Calculations on orthorhombic CoFeB₂ [Pmn2₁, no. 31] (+3% [010] uniaxial strain) with CHGNet 0.3.0 (machine-learned potential) yield a volume per atom of 7.9 Å3/atom.
Calculations on trigonal NiPtRuSi₆ [P3m1, no. 156] with revPBE yield a computed band gap of 0.00 eV.
Calculations on InAl2N3 [P-3m1] with DFT-HSE06 yield a computed band gap of 2.62 eV.
With DFT-PBEsol, we obtain for orthorhombic La-123 (Ba₂LaCu₃O₇) [Pmmm, no. 47] (remark: doubtful) a N(E) within ~0.4 eV of E_F of 0.339 states/eV per atom.
With DFT-PBE, we obtain for tetragonal NaCsSe [P4/nmm, no. 129] a min. optical phonon freq. at Γ (imag. as negative) of 47.94 cm-1, an average electronic part of the relative permittivity of 4.100, a mean long-wavelength refractive index of 2.025 and a birefringence n_∥ − n_⊥ relative to the optic axis of -0.016.
Calculations on tetragonal CoPt₂Fe [P4/mmm, no. 123] with revTPSS yield a N(E) within ~0.2 eV of E_F of 0.532 states/eV per atom, a mean Fermi speed of 4.825 10⁵ m/s, a spin polarization around the Fermi energy of -27.49 % and a maximum site-projected spin moment of 3.056 μ_B.
With DFT-PBEsol, we obtain for Na3PAs2Br2 [Fmm2] a volume per atom of 28.4 Å3/atom.
Calculations on monoclinic PdPtS₄ [P2₁/c, no. 14] with rev-vdW-DF2 yield a mean distance d_avg of the 3 nearest atoms from the S site of 2.263 angstrom.